When C15 Laves phase BaPd2 is calculated with TPSS (remark: doubtful), the density of states within about 0.2 eV of the Fermi level is 0.218 states/eV per atom.